Relaxed structures from a DFT study of an adatom of Zr on free-standing monolayer 2H-MoTe2

They can include metastable forms and reference structures, such as a clean host or a free molecule. Learned potentials proposed many of the starting structures, and made any amorphous part.

A slab (Mo36Te72Zr, charge +2, net moment 2 μB), relaxed in r2SCAN+rVV10:
109
Lattice="21.2375 0 0 -10.6187 18.3922 0 0 0 20" pbc="T T F"
Te 3.549 2.049 7.323
Te 10.62 2.05 7.294
Te 17.691 2.049 7.324
Te 7.08 2.051 7.309
Te 14.159 2.051 7.31
Te -1.778 5.102 7.321
Te 1.78 5.102 7.32
Te 5.316 5.107 7.309
Te 8.853 5.111 7.292
Te 12.387 5.111 7.292
Te 15.923 5.107 7.31
Te -3.543 8.173 7.296
Te 0.001 8.162 7.308
Te 3.546 8.172 7.296
Te 7.085 8.172 7.294
Te 10.62 8.171 7.292
Te 14.155 8.172 7.294
Te -5.313 11.237 7.295
Te -1.771 11.239 7.295
Te 1.774 11.239 7.295
Te 5.316 11.237 7.296
Te 8.856 11.236 7.309
Te 12.384 11.236 7.309
Te -7.089 14.301 7.32
Te -3.551 14.313 7.307
Te 0.001 14.309 7.294
Te 3.553 14.313 7.308
Te 7.091 14.301 7.32
Te 10.619 14.295 7.323
Te -5.311 17.383 7.319
Te -1.768 17.377 7.296
Te 1.771 17.377 7.296
Te 5.312 17.383 7.321
Te 0.001 2.041 7.387
Te -8.851 17.373 7.387
Te 8.853 17.373 7.387
Mo 3.574 0.032 9.145
Mo 7.091 0.006 9.105
Mo 10.62 0.007 9.093
Mo 14.148 0.006 9.106
Mo 17.666 0.033 9.146
Mo 1.815 3.079 9.145
Mo 5.316 3.069 9.12
Mo 8.855 3.073 9.096
Mo 12.384 3.073 9.096
Mo 15.925 3.069 9.121
Mo 19.425 3.079 9.146
Mo 0.001 6.116 9.114
Mo 3.551 6.138 9.106
Mo 7.089 6.132 9.096
Mo 10.62 6.131 9.092
Mo 14.151 6.132 9.097
Mo 17.689 6.139 9.106
Mo -1.774 9.194 9.094
Mo 1.777 9.194 9.094
Mo 5.316 9.194 9.093
Mo 8.854 9.188 9.096
Mo 12.386 9.188 9.096
Mo 15.924 9.194 9.093
Mo 7.08 12.25 9.106
Mo 14.16 12.249 9.105
Mo -3.544 12.259 9.093
Mo 0.002 12.263 9.089
Mo 3.547 12.259 9.094
Mo 10.62 12.256 9.12
Mo -5.322 15.336 9.113
Mo -1.769 15.334 9.093
Mo 1.771 15.334 9.094
Mo 5.325 15.335 9.114
Mo 8.861 15.283 9.145
Mo 12.378 15.282 9.145
Mo 0.001 0.001 9.194
Te 10.62 2.048 10.893
Te 0.002 2.137 10.901
Te 3.58 2.067 10.946
Te 7.104 2.051 10.902
Te 14.135 2.051 10.903
Te 17.659 2.067 10.948
Te 5.329 5.127 10.902
Te 8.857 5.113 10.894
Te 12.382 5.114 10.894
Te 15.911 5.127 10.903
Te -1.792 5.153 10.919
Te 1.794 5.153 10.919
Te -3.545 8.188 10.896
Te 0.002 8.184 10.892
Te 3.548 8.188 10.896
Te 7.084 8.173 10.893
Te 10.62 8.166 10.894
Te 14.156 8.173 10.893
Te -5.301 11.228 10.895
Te -1.767 11.242 10.887
Te 1.77 11.242 10.887
Te 5.303 11.228 10.896
Te 8.844 11.215 10.902
Te 12.396 11.215 10.902
Te -7.053 14.264 10.918
Te -3.532 14.302 10.891
Te 0.001 14.305 10.887
Te 3.534 14.302 10.891
Te 7.055 14.264 10.919
Te 10.62 14.259 10.947
Te -8.768 17.325 10.9
Te 8.77 17.324 10.9
Te -5.26 17.37 10.918
Te -1.754 17.371 10.895
Te 1.756 17.371 10.896
Te 5.262 17.369 10.919
Zr 0.001 0.001 12.708

A slab (Mo36Te72Zr), relaxed in r2SCAN+rVV10:
109
Lattice="21.2375 0 0 -10.6187 18.3922 0 0 0 20" pbc="T T F"
Te -8.831 17.466 7.321
Te 8.834 17.466 7.321
Te 10.62 2.048 7.446
Te 3.558 2.079 7.418
Te 7.084 2.051 7.418
Te 14.157 2.051 7.418
Te 17.682 2.079 7.419
Te -1.77 5.122 7.44
Te 1.773 5.122 7.44
Te -1.77 11.224 7.448
Te 1.773 11.225 7.448
Te -7.007 14.229 7.398
Te 7.01 14.229 7.399
Te -3.503 14.277 7.421
Te 3.506 14.277 7.421
Te -1.77 17.364 7.422
Te 1.773 17.364 7.422
Te 0.001 2.033 7.505
Te 5.318 5.129 7.464
Te 8.855 5.124 7.453
Te 12.385 5.124 7.453
Te 15.922 5.129 7.464
Te -3.552 8.184 7.468
Te 0.001 8.173 7.472
Te 3.555 8.184 7.467
Te 7.097 8.197 7.486
Te 10.62 8.198 7.536
Te 14.143 8.197 7.486
Te -5.34 11.241 7.542
Te 5.343 11.242 7.542
Te 0.002 14.291 7.456
Te -5.33 17.349 7.494
Te 5.333 17.349 7.495
Te 8.945 11.298 7.674
Te 12.295 11.297 7.674
Te 10.62 14.366 8.018
Mo 7.104 0.023 9.22
Mo 14.136 0.023 9.221
Mo 3.465 0.068 9.23
Mo 17.776 0.067 9.23
Mo 1.814 3.087 9.24
Mo 5.324 3.06 9.233
Mo 8.834 3.069 9.232
Mo 12.406 3.069 9.232
Mo 15.916 3.06 9.233
Mo 19.426 3.087 9.24
Mo 0.001 6.111 9.248
Mo 0.001 12.233 9.244
Mo -5.261 15.233 9.236
Mo 5.263 15.233 9.237
Mo -1.779 15.328 9.233
Mo 1.781 15.328 9.233
Mo -8.473 15.602 9.172
Mo 8.476 15.601 9.172
Mo 0.001 18.374 9.22
Mo -3.523 6.137 9.253
Mo 3.526 6.137 9.253
Mo 7.091 6.136 9.261
Mo 10.62 6.106 9.273
Mo 14.149 6.136 9.261
Mo -1.778 9.197 9.258
Mo 1.781 9.197 9.258
Mo 5.311 9.165 9.294
Mo 8.816 9.165 9.34
Mo 12.424 9.165 9.34
Mo 15.929 9.165 9.295
Mo -3.493 12.275 9.262
Mo 3.496 12.275 9.262
Mo 10.62 18.305 9.257
Mo -7.093 12.293 9.359
Mo 7.096 12.293 9.359
Mo 10.62 12.161 9.677
Zr 10.621 15.17 10.819
Te 0.002 2.042 10.988
Te 7.085 2.038 11.036
Te 10.62 2.034 11.006
Te 14.155 2.038 11.036
Te 3.564 2.079 11.047
Te 17.676 2.079 11.048
Te 5.309 5.101 11.031
Te 15.931 5.101 11.031
Te 0.001 8.164 11.038
Te 0.001 14.305 11.015
Te -5.313 17.365 10.959
Te -1.768 17.375 11.024
Te 1.77 17.375 11.024
Te 5.315 17.365 10.96
Te -1.766 5.108 11.053
Te 1.769 5.108 11.053
Te 8.845 5.082 11.053
Te 12.395 5.082 11.054
Te 7.043 8.12 11.11
Te 10.62 8.117 11.102
Te 14.197 8.121 11.11
Te -3.52 8.161 11.071
Te 3.523 8.16 11.071
Te -5.251 11.239 11.069
Te -1.75 11.232 11.06
Te 1.753 11.232 11.06
Te 5.253 11.239 11.069
Te -3.503 14.305 11.068
Te 3.505 14.305 11.068
Te -7.047 14.352 11.114
Te 7.05 14.352 11.114
Te 8.688 11.106 11.234
Te 12.552 11.107 11.234
Te -8.817 17.459 11.154
Te 8.821 17.459 11.155
Te 10.62 13.222 12.679

A slab (Mo36Te72Zr, charge +1, net moment 1 μB), relaxed in r2SCAN+rVV10:
109
Lattice="21.2375 0 0 -10.6187 18.3922 0 0 0 20" pbc="T T F"
Te 0.007 2.047 7.349
Te 7.081 2.036 7.343
Te 10.616 2.036 7.337
Te 14.152 2.038 7.33
Te 17.686 2.053 7.335
Te -1.769 5.12 7.342
Te 1.778 5.115 7.349
Te 5.316 5.115 7.348
Te 12.384 5.11 7.342
Te 15.923 5.124 7.332
Te 1.77 17.359 7.349
Te 5.31 17.359 7.346
Te 8.848 17.419 7.316
Te 3.552 2.036 7.355
Te 8.85 5.112 7.356
Te -3.548 8.193 7.365
Te 0.004 8.185 7.357
Te 3.558 8.191 7.382
Te 7.089 8.194 7.372
Te 10.616 8.181 7.372
Te 14.149 8.192 7.365
Te -1.767 11.249 7.365
Te 1.779 11.247 7.367
Te 5.331 11.248 7.394
Te -5.328 11.257 7.401
Te -7.069 14.282 7.353
Te -3.547 14.308 7.384
Te 0.004 14.307 7.369
Te 3.559 14.303 7.394
Te 7.069 14.268 7.356
Te -8.849 17.38 7.355
Te -5.316 17.359 7.372
Te -1.77 17.363 7.355
Te 10.619 14.252 7.48
Te 8.945 11.317 7.611
Te 12.304 11.308 7.587
Mo 10.622 0.001 9.142
Mo 14.159 0 9.138
Mo 17.678 0.01 9.133
Mo -1.771 3.069 9.133
Mo 1.776 3.065 9.144
Mo 5.322 3.069 9.143
Mo 8.848 3.055 9.138
Mo 12.388 3.059 9.13
Mo 15.914 3.079 9.124
Mo 0.002 6.133 9.143
Mo 14.158 6.128 9.141
Mo 17.693 6.131 9.138
Mo -8.82 15.333 9.133
Mo 8.814 15.4 9.098
Mo -0.008 0.021 9.158
Mo 3.545 0 9.162
Mo 7.082 0 9.152
Mo 3.547 6.124 9.151
Mo 7.074 6.134 9.154
Mo 10.628 6.124 9.155
Mo 8.85 9.119 9.209
Mo 12.391 9.131 9.203
Mo -1.766 9.202 9.156
Mo 1.767 9.204 9.162
Mo 5.331 9.207 9.189
Mo 15.919 9.197 9.177
Mo 3.542 12.246 9.18
Mo -7.051 12.307 9.238
Mo -3.526 12.263 9.175
Mo 0.006 12.263 9.163
Mo 7.026 12.29 9.241
Mo -5.341 15.322 9.175
Mo -1.769 15.332 9.165
Mo 1.772 15.333 9.164
Mo 5.355 15.345 9.169
Mo 10.665 12.437 9.534
Te 7.087 2.045 10.943
Te 10.622 2.043 10.934
Te 14.156 2.048 10.927
Te -0.001 2.076 10.942
Te 3.557 2.064 10.941
Te 17.674 2.074 10.919
Te -1.773 5.112 10.933
Te 1.771 5.111 10.941
Te 5.312 5.103 10.948
Te 8.85 5.091 10.936
Te 12.396 5.086 10.937
Te 15.927 5.106 10.933
Te -3.53 8.166 10.949
Te -0.001 8.169 10.95
Te -1.761 17.379 10.949
Te 1.771 17.381 10.945
Te 5.295 17.39 10.949
Te 7.058 8.13 10.996
Te 10.623 8.112 11.008
Te 14.188 8.122 10.98
Te 3.535 8.167 10.953
Te 8.723 11.142 11.029
Te 12.559 11.11 11.048
Te -5.259 11.237 10.992
Te -1.754 11.237 10.963
Te 1.762 11.238 10.969
Te 5.266 11.231 11.015
Te -7.13 14.333 11.019
Te -3.544 14.315 10.963
Te 0.005 14.309 10.959
Te 3.562 14.318 10.952
Te 7.154 14.344 11.001
Te -8.844 17.436 11.002
Te -5.293 17.377 10.957
Te 8.811 17.487 10.985
Zr 10.55 15.22 11.187
Te 10.692 13.005 12.684

A slab (Mo36Te72Zr, charge +1, net moment 3 μB), relaxed in r2SCAN+rVV10:
109
Lattice="21.2375 0 0 -10.6187 18.3922 0 0 0 20" pbc="T T F"
Te 3.541 2.046 7.312
Te 7.077 2.048 7.305
Te 10.62 2.047 7.29
Te 14.16 2.049 7.301
Te 17.69 2.048 7.318
Te -1.776 5.109 7.308
Te 1.775 5.103 7.316
Te 5.312 5.106 7.305
Te 8.851 5.111 7.288
Te 12.388 5.111 7.289
Te 15.926 5.107 7.306
Te -3.541 8.176 7.29
Te 0.002 8.164 7.305
Te 3.544 8.174 7.292
Te 7.082 8.174 7.291
Te 10.619 8.174 7.289
Te 14.156 8.174 7.289
Te -5.309 11.238 7.29
Te -1.769 11.24 7.29
Te 1.774 11.24 7.293
Te 5.314 11.241 7.294
Te 8.854 11.24 7.303
Te 12.385 11.24 7.306
Te -7.082 14.299 7.308
Te -3.547 14.311 7.304
Te 0.003 14.308 7.292
Te 3.551 14.312 7.301
Te 7.094 14.311 7.323
Te 10.617 14.298 7.321
Te -5.311 17.378 7.314
Te -1.768 17.374 7.29
Te 1.773 17.374 7.293
Te 5.321 17.38 7.322
Te -0.007 2.029 7.398
Te -8.863 17.371 7.396
Te 8.869 17.383 7.386
Mo 3.579 0.034 9.136
Mo 7.093 0.001 9.098
Mo 10.619 0.003 9.087
Mo 14.149 0.007 9.098
Mo 17.681 0.029 9.136
Mo 1.817 3.081 9.137
Mo 5.308 3.064 9.11
Mo 8.854 3.072 9.089
Mo 12.385 3.071 9.089
Mo 15.921 3.067 9.112
Mo 19.409 3.096 9.132
Mo -3.543 6.145 9.098
Mo -0.002 6.12 9.108
Mo 3.547 6.141 9.1
Mo 7.087 6.132 9.089
Mo 10.619 6.131 9.085
Mo 14.152 6.135 9.089
Mo -5.311 9.196 9.087
Mo -1.774 9.198 9.089
Mo 1.777 9.196 9.09
Mo 5.312 9.195 9.088
Mo 8.852 9.192 9.09
Mo 12.388 9.189 9.09
Mo -7.068 12.252 9.098
Mo -3.54 12.257 9.088
Mo 0 12.262 9.086
Mo 3.543 12.262 9.09
Mo 7.081 12.25 9.1
Mo 10.616 12.256 9.113
Mo -5.319 15.331 9.107
Mo -1.766 15.333 9.089
Mo 1.772 15.33 9.089
Mo 5.313 15.329 9.113
Mo 8.865 15.301 9.14
Mo 12.387 15.262 9.133
Mo 10.61 18.384 9.213
Te 7.098 2.049 10.891
Te 10.619 2.047 10.883
Te -0.005 2.142 10.89
Te 3.57 2.061 10.943
Te 14.138 2.05 10.895
Te 17.662 2.064 10.938
Te 1.791 5.149 10.911
Te 5.324 5.122 10.892
Te 8.855 5.113 10.886
Te 12.384 5.113 10.884
Te 15.915 5.126 10.891
Te -1.793 5.154 10.914
Te -3.545 8.189 10.889
Te 0.001 8.185 10.885
Te 3.547 8.187 10.891
Te 7.082 8.174 10.885
Te 10.62 8.169 10.885
Te 14.158 8.174 10.885
Te -5.299 11.228 10.889
Te -1.766 11.242 10.883
Te 1.77 11.242 10.882
Te 5.305 11.233 10.889
Te 8.845 11.22 10.897
Te 12.397 11.221 10.891
Te -7.05 14.263 10.914
Te -3.53 14.301 10.884
Te 0.002 14.304 10.882
Te 3.531 14.301 10.893
Te 7.06 14.274 10.908
Te 10.619 14.266 10.938
Te -8.761 17.317 10.888
Te -5.263 17.369 10.91
Te -1.755 17.371 10.889
Te 1.761 17.37 10.888
Te 5.273 17.372 10.907
Te 8.734 17.307 11.011
Zr 0.084 0.039 12.712

A slab (Mo36Te72Zr, charge -1, net moment 3 μB), relaxed in r2SCAN+rVV10:
109
Lattice="21.2375 0 0 -10.6187 18.3922 0 0 0 20" pbc="T T F"
Te 10.62 2.039 7.339
Te 3.552 2.094 7.304
Te 5.314 5.121 7.337
Te 8.851 5.107 7.331
Te 12.394 5.102 7.336
Te 15.936 5.096 7.346
Te -3.537 8.172 7.336
Te 0.001 8.171 7.335
Te 3.536 8.181 7.327
Te 7.072 8.172 7.326
Te 10.617 8.166 7.325
Te 14.161 8.171 7.336
Te -5.307 11.242 7.334
Te -1.767 11.237 7.339
Te 1.769 11.24 7.334
Te 5.299 11.235 7.324
Te 8.835 11.222 7.336
Te 12.376 11.238 7.347
Te -3.523 14.296 7.327
Te 0.005 14.305 7.338
Te 3.544 14.306 7.343
Te 10.575 14.251 7.272
Te -1.772 17.366 7.344
Te 1.775 17.368 7.342
Te 0.018 2.031 7.407
Te 14.173 2.039 7.354
Te 17.715 2.032 7.373
Te 7.068 2.052 7.356
Te -1.766 5.1 7.358
Te 1.772 5.113 7.361
Te -7.082 14.314 7.377
Te 7.073 14.296 7.352
Te -5.316 17.37 7.375
Te 5.328 17.372 7.36
Te 8.893 17.359 7.438
Te -8.826 17.352 7.491
Mo 7.097 0.007 9.142
Mo 5.288 3.097 9.148
Mo 8.855 3.074 9.131
Mo 12.389 3.061 9.133
Mo -3.542 6.138 9.137
Mo -0.004 6.147 9.147
Mo 7.085 6.138 9.126
Mo 10.62 6.129 9.124
Mo 14.162 6.126 9.13
Mo 3.556 6.157 9.131
Mo -5.304 9.196 9.126
Mo -1.764 9.192 9.13
Mo 1.769 9.197 9.128
Mo 5.302 9.199 9.122
Mo 8.843 9.176 9.122
Mo 12.379 9.182 9.124
Mo 7.058 12.235 9.129
Mo 14.164 12.236 9.133
Mo -3.532 12.262 9.133
Mo 0.006 12.26 9.13
Mo 3.539 12.255 9.129
Mo 10.584 12.263 9.137
Mo 8.883 15.223 9.147
Mo -1.764 15.311 9.136
Mo 1.773 15.322 9.134
Mo 5.301 15.326 9.15
Mo 0.005 18.388 9.133
Mo 3.539 18.383 9.143
Mo 17.676 0.011 9.18
Mo -0.009 0.053 9.245
Mo 3.625 0.175 9.171
Mo 1.83 3.076 9.16
Mo 15.939 3.063 9.154
Mo 19.456 3.079 9.173
Mo 12.248 15.142 9.155
Mo -5.243 15.297 9.153
Te 10.617 2.041 10.924
Te 14.153 2.041 10.932
Te 7.083 2.058 10.923
Te -1.779 5.145 10.945
Te 1.79 5.15 10.929
Te 5.322 5.139 10.932
Te 8.853 5.114 10.921
Te 12.388 5.109 10.92
Te 15.925 5.117 10.933
Te -3.541 8.184 10.925
Te 0.003 8.189 10.934
Te 3.541 8.19 10.926
Te 7.074 8.175 10.918
Te 10.616 8.167 10.92
Te 14.157 8.176 10.916
Te -5.306 11.234 10.925
Te -1.765 11.236 10.922
Te 1.77 11.238 10.923
Te 5.298 11.228 10.927
Te 8.83 11.209 10.921
Te 12.378 11.226 10.914
Te -7.07 14.277 10.917
Te 0.007 14.299 10.928
Te 3.532 14.293 10.932
Te 7.061 14.266 10.931
Te -8.741 17.293 10.866
Te -5.275 17.368 10.935
Te -1.761 17.365 10.927
Te 1.764 17.364 10.93
Te 3.567 2.116 11.026
Te 17.694 2.05 10.973
Te 0.027 2.182 11.034
Te 10.568 14.227 11.034
Te -3.508 14.284 10.955
Te 8.782 17.283 10.992
Te 5.282 17.359 10.954
Zr -10.555 18.362 12.728

A slab (Mo36Te72Zr, charge -1, net moment 5 μB), relaxed in r2SCAN+rVV10:
109
Lattice="21.2375 0 0 -10.6187 18.3922 0 0 0 20" pbc="T T F"
Te 3.543 2.047 7.339
Te 7.074 2.043 7.339
Te 10.62 2.042 7.326
Te 14.165 2.044 7.338
Te 17.697 2.046 7.34
Te -1.769 5.109 7.345
Te 1.772 5.109 7.347
Te 5.307 5.106 7.339
Te 8.849 5.109 7.324
Te 12.391 5.109 7.324
Te 15.934 5.106 7.338
Te -3.535 8.18 7.326
Te 0.001 8.171 7.338
Te 3.538 8.179 7.326
Te 7.079 8.176 7.326
Te 10.621 8.176 7.323
Te 14.162 8.176 7.326
Te -5.303 11.241 7.326
Te -1.767 11.242 7.329
Te 1.77 11.242 7.329
Te 5.306 11.24 7.325
Te 8.852 11.245 7.338
Te 12.389 11.246 7.338
Te -7.079 14.306 7.345
Te -3.543 14.309 7.34
Te 0.001 14.305 7.329
Te 3.545 14.308 7.338
Te 7.082 14.305 7.345
Te 10.619 14.302 7.338
Te -5.309 17.372 7.345
Te -1.767 17.367 7.326
Te 1.769 17.367 7.325
Te 5.311 17.372 7.345
Te 0.002 2.028 7.438
Te -8.866 17.383 7.444
Te 8.865 17.379 7.437
Mo 5.306 3.064 9.139
Mo 8.855 3.069 9.12
Mo 12.385 3.068 9.12
Mo 15.933 3.065 9.138
Mo 0.001 6.138 9.144
Mo 7.085 6.134 9.12
Mo 10.62 6.131 9.116
Mo 14.156 6.134 9.12
Mo -3.541 6.151 9.127
Mo 3.543 6.151 9.128
Mo -5.304 9.199 9.12
Mo -1.769 9.203 9.125
Mo 1.772 9.203 9.125
Mo 5.307 9.199 9.119
Mo 8.85 9.191 9.12
Mo 12.39 9.192 9.12
Mo -7.062 12.252 9.127
Mo -3.535 12.259 9.125
Mo 0.001 12.263 9.123
Mo 3.538 12.259 9.124
Mo 7.065 12.25 9.127
Mo 10.62 12.266 9.138
Mo -5.305 15.326 9.144
Mo -1.763 15.326 9.125
Mo 1.766 15.326 9.124
Mo 5.307 15.325 9.143
Mo -3.522 18.384 9.128
Mo 0.001 18.389 9.12
Mo 3.523 18.385 9.127
Mo 3.601 0.046 9.157
Mo 17.643 0.04 9.157
Mo 21.229 0.006 9.243
Mo 1.836 3.094 9.159
Mo 19.406 3.095 9.157
Mo 8.858 15.258 9.158
Mo 12.381 15.254 9.156
Te 7.092 2.045 10.918
Te 10.62 2.043 10.913
Te 14.148 2.045 10.918
Te -1.788 5.146 10.939
Te 1.791 5.147 10.939
Te 5.317 5.12 10.918
Te 8.853 5.111 10.913
Te 12.388 5.111 10.912
Te 15.923 5.119 10.918
Te -3.54 8.187 10.921
Te 0.001 8.189 10.923
Te 3.543 8.188 10.921
Te 7.08 8.175 10.912
Te 10.62 8.172 10.912
Te 14.161 8.176 10.912
Te -5.299 11.233 10.921
Te -1.766 11.243 10.92
Te 1.769 11.243 10.919
Te 5.302 11.232 10.921
Te 8.845 11.229 10.917
Te 12.395 11.23 10.917
Te -7.057 14.271 10.94
Te -3.528 14.3 10.923
Te 0.002 14.303 10.92
Te 3.53 14.3 10.922
Te 7.058 14.27 10.938
Te -5.268 17.37 10.941
Te -1.757 17.368 10.921
Te 1.76 17.367 10.921
Te 5.269 17.37 10.938
Te 3.563 2.058 10.974
Te 17.677 2.057 10.971
Te 0.001 2.197 11.026
Te 10.619 14.279 10.972
Te -8.72 17.297 11.017
Te 8.72 17.296 11.027
Zr 0.009 0 12.677

A slab (Mo36Te72Zr, charge -1, net moment 1 μB), relaxed in r2SCAN+rVV10:
109
Lattice="21.2375 0 0 -10.6187 18.3922 0 0 0 20" pbc="T T F"
Te 10.611 2.039 7.296
Te 14.172 2.039 7.31
Te 17.724 2.045 7.326
Te 0.014 2.096 7.304
Te 3.527 2.113 7.267
Te 7.051 2.051 7.318
Te -1.769 5.12 7.319
Te 1.773 5.127 7.335
Te 5.307 5.127 7.302
Te 8.843 5.105 7.294
Te 12.388 5.1 7.296
Te 15.933 5.103 7.3
Te -3.534 8.177 7.295
Te 0.003 8.181 7.299
Te 3.534 8.188 7.294
Te 7.068 8.171 7.297
Te 10.613 8.163 7.292
Te 14.159 8.167 7.297
Te -5.302 11.231 7.296
Te -1.763 11.238 7.297
Te 1.77 11.244 7.298
Te 5.298 11.234 7.293
Te 8.829 11.218 7.312
Te 12.379 11.227 7.315
Te 10.577 14.24 7.263
Te -7.065 14.275 7.299
Te -3.527 14.293 7.289
Te 0.004 14.308 7.297
Te 3.551 14.31 7.312
Te 7.071 14.283 7.304
Te -5.342 17.361 7.339
Te -1.781 17.369 7.297
Te 1.774 17.372 7.298
Te 5.334 17.372 7.308
Te 8.918 17.352 7.42
Te -8.854 17.333 7.456
Mo 7.084 0 9.096
Mo 17.676 0.018 9.122
Mo 3.597 0.188 9.12
Mo -1.757 3.091 9.126
Mo 1.789 3.082 9.134
Mo 5.274 3.102 9.11
Mo 8.844 3.069 9.091
Mo 12.385 3.058 9.089
Mo 15.941 3.071 9.105
Mo -3.55 6.145 9.097
Mo 7.08 6.134 9.093
Mo 10.615 6.123 9.087
Mo 14.16 6.121 9.089
Mo -0.008 6.16 9.111
Mo 3.557 6.168 9.102
Mo -5.301 9.188 9.088
Mo -1.763 9.198 9.093
Mo 1.768 9.204 9.096
Mo 5.297 9.2 9.093
Mo 8.84 9.17 9.092
Mo 12.381 9.171 9.09
Mo -7.062 12.233 9.097
Mo 7.045 12.242 9.102
Mo 10.59 12.24 9.107
Mo -3.524 12.256 9.091
Mo 0.005 12.264 9.091
Mo 3.539 12.254 9.095
Mo 12.322 15.08 9.119
Mo 8.851 15.184 9.129
Mo -5.277 15.266 9.106
Mo -1.768 15.32 9.091
Mo 1.77 15.33 9.092
Mo 5.324 15.33 9.109
Mo -0.002 18.388 9.088
Mo 3.545 18.381 9.097
Mo 0.001 0.193 9.178
Te -8.774 17.282 10.761
Te 7.069 2.05 10.879
Te 10.612 2.039 10.881
Te 14.157 2.041 10.883
Te 17.698 2.057 10.917
Te 5.318 5.138 10.9
Te 8.849 5.106 10.885
Te 12.386 5.102 10.88
Te 15.923 5.115 10.892
Te -1.787 5.156 10.903
Te 1.785 5.165 10.895
Te -3.539 8.185 10.889
Te 0 8.198 10.901
Te 3.537 8.198 10.899
Te 7.07 8.171 10.887
Te 10.615 8.159 10.886
Te 14.159 8.167 10.879
Te -5.296 11.223 10.886
Te -1.762 11.24 10.886
Te 1.766 11.247 10.889
Te 5.291 11.227 10.899
Te 8.825 11.204 10.888
Te 12.388 11.212 10.879
Te -7.045 14.246 10.916
Te -3.514 14.286 10.903
Te 0.003 14.307 10.885
Te 3.536 14.305 10.885
Te 7.046 14.258 10.922
Te 8.841 17.312 10.854
Te -5.305 17.359 10.874
Te -1.772 17.368 10.885
Te 1.765 17.371 10.886
Te 5.298 17.369 10.909
Te 3.552 2.117 10.985
Te 0.009 2.19 11.015
Te 10.582 14.212 10.983
Zr -10.505 18.283 12.737

A slab (Mo36Te72Zr, charge -2, net moment 2 μB), relaxed in r2SCAN+rVV10:
109
Lattice="21.2375 0 0 -10.6187 18.3922 0 0 0 20" pbc="T T F"
Te 10.616 14.221 7.227
Te 3.535 2.099 7.341
Te 17.698 2.099 7.341
Te -3.512 14.284 7.343
Te 3.508 14.283 7.344
Te -0.002 2.017 7.439
Te 10.617 2.04 7.379
Te 7.062 2.052 7.389
Te 14.171 2.052 7.39
Te -1.77 5.112 7.398
Te 1.766 5.112 7.398
Te 5.308 5.124 7.383
Te 8.846 5.113 7.374
Te 12.388 5.113 7.374
Te 15.925 5.124 7.383
Te -3.539 8.18 7.372
Te -0.002 8.171 7.375
Te 3.535 8.18 7.372
Te 7.074 8.184 7.377
Te 10.617 8.172 7.369
Te 14.159 8.185 7.377
Te -5.307 11.245 7.372
Te -1.771 11.232 7.378
Te 1.766 11.232 7.378
Te 5.303 11.244 7.372
Te 8.854 11.236 7.393
Te 12.38 11.236 7.393
Te -7.086 14.319 7.442
Te -0.002 14.298 7.376
Te 7.081 14.318 7.44
Te -5.326 17.365 7.414
Te -1.777 17.362 7.379
Te 1.773 17.362 7.378
Te 5.323 17.364 7.415
Te -8.829 17.321 7.499
Te 8.825 17.321 7.499
Mo -0.002 0.015 9.247
Mo 7.092 0.01 9.173
Mo 14.141 0.009 9.173
Mo 3.595 0.171 9.196
Mo 17.639 0.171 9.196
Mo 1.807 3.077 9.198
Mo 5.282 3.09 9.183
Mo 8.847 3.074 9.168
Mo 12.387 3.074 9.168
Mo 15.951 3.09 9.183
Mo 19.426 3.077 9.198
Mo -0.002 6.146 9.183
Mo 7.081 6.143 9.169
Mo 10.617 6.134 9.166
Mo 14.152 6.143 9.169
Mo -3.547 6.153 9.175
Mo 3.543 6.153 9.175
Mo -5.299 9.202 9.168
Mo -1.769 9.189 9.17
Mo 1.764 9.189 9.17
Mo 5.295 9.202 9.168
Mo 8.854 9.179 9.17
Mo 12.379 9.179 9.17
Mo 7.066 12.223 9.176
Mo 14.167 12.222 9.176
Mo -3.531 12.266 9.17
Mo -0.002 12.253 9.168
Mo 3.526 12.265 9.17
Mo 10.617 12.305 9.187
Mo 9.044 15.118 9.196
Mo 12.186 15.12 9.196
Mo -5.2 15.282 9.185
Mo -1.773 15.304 9.169
Mo 1.769 15.304 9.169
Mo 5.197 15.281 9.184
Mo -0.002 18.382 9.165
Te -7.068 14.29 10.93
Te 7.063 14.289 10.932
Te -8.743 17.28 10.897
Te 8.74 17.28 10.897
Te 10.617 2.039 10.953
Te -0.002 2.098 11.011
Te 7.077 2.053 10.959
Te 14.157 2.053 10.959
Te -1.781 5.14 10.973
Te 1.777 5.14 10.973
Te 5.316 5.135 10.967
Te 8.849 5.113 10.96
Te 12.385 5.113 10.96
Te 15.917 5.135 10.967
Te -3.542 8.188 10.969
Te -0.002 8.185 10.973
Te 3.537 8.188 10.969
Te 7.073 8.184 10.96
Te 10.617 8.168 10.968
Te 14.16 8.184 10.96
Te -5.302 11.238 10.969
Te -1.768 11.233 10.96
Te 1.764 11.233 10.96
Te 5.297 11.238 10.969
Te 8.846 11.224 10.962
Te 12.387 11.224 10.963
Te -3.498 14.276 11.006
Te -0.002 14.296 10.96
Te 3.494 14.276 11.006
Te -5.289 17.365 10.953
Te -1.768 17.362 10.958
Te 1.764 17.362 10.958
Te 5.286 17.364 10.953
Te 3.552 2.11 11.051
Te 17.682 2.11 11.051
Te 10.616 14.214 11.178
Zr 10.617 18.254 12.773
